First-principles data

## Fe5Ga2B2 (Cmce)
r²SCAN results
enthalpy of formation: -0.1 eV/atom